First-principles data

LaTiNi2Ge2 in P-3m1 by DFT (r2SCAN) → NN Ni–Ge separation 2.40 Å, NN Ti–Ni separation 2.60 Å, NN La–Ge separation 3.16 Å
Ga8Al in P-1 by DFT (r2SCAN) → nearest-neighbour Ga–Ga distance 2.69 Å, NN Ga–Al separation 2.72 Å
C12H8BrF3N2O3 in P-1, triclinic by r²SCAN+rVV10 → NN C–H separation 1.08 Å, NN C–O separation 1.21 Å, NN C–N separation 1.30 Å, NN C–F separation 1.33 Å, nearest-neighbour C–C distance 1.38 Å, NN C–Br separation 1.87 Å
cubic RbBH4 in F-43m by DFT (r2SCAN) → NN B–H separation 1.22 Å, NN Rb–H separation 2.93 Å
AlTi4C2P in P-6m2, hexagonal by DFT (r2SCAN) → NN Ti–C separation 2.12 Å, NN Ti–P separation 2.50 Å, NN Ti–Al separation 2.89 Å
AgTa2O6 in P4/mmm by DFT (r2SCAN) → NN Ta–O separation 1.91 Å, NN Ag–O separation 2.72 Å
Ag2Cu4F9 in C2/c by DFT (r2SCAN) → NN Cu–F separation 1.92 Å, NN Ag–F separation 2.33 Å
bismuth mercury bromide (BiHgBr5) in C2/c, monoclinic by r²SCAN+rVV10 → NN Hg–Br separation 2.56 Å, NN Bi–Br separation 2.83 Å
barium ruthenium silver phosphide (BaRuAgP) in P4/nmm, tetragonal by DFT (r2SCAN) → NN Ru–P separation 2.32 Å, nearest-neighbour Ag–Ag distance 2.85 Å, NN Ba–P separation 3.34 Å
CsMoO2(PO4) in Fddd by DFT (r2SCAN) → NN P–O separation 1.52 Å, NN Mo–O separation 1.70 Å, NN Cs–O separation 3.00 Å
CsAg2PuBr6 in P-1 by r²SCAN+U → NN Ag–Br separation 2.63 Å, NN Pu–Br separation 2.89 Å, NN Cs–Br separation 3.71 Å
thallium manganese chromium selenide (Tl3MnCr3Se8) in R-3m, rhombohedral by DFT (r2SCAN) → NN Cr–Se separation 2.55 Å, NN Mn–Se separation 2.55 Å, NN Tl–Se separation 3.26 Å
Ba2GeSi3O10 in P2_1, monoclinic by DFT (r2SCAN) → NN Si–O separation 1.58 Å, NN Ge–O separation 1.69 Å, NN Ba–O separation 2.70 Å
Ti-Rh-Au compound Ti2Rh5Au in Pbam, orthorhombic by DFT (r2SCAN) → NN Ti–Rh separation 2.62 Å, nearest-neighbour Rh–Rh distance 2.68 Å, NN Rh–Au separation 2.72 Å
Ti3Ni2Cu in Cmmm by DFT (r2SCAN) → NN Ti–Ni separation 2.46 Å, NN Ti–Cu separation 2.60 Å
strontium magnesium rhodium oxide (Sr2MgRhO5) in Cmc2_1, orthorhombic by DFT (r2SCAN) → NN Mg–O separation 1.93 Å, NN Rh–O separation 2.01 Å, NN Sr–O separation 2.42 Å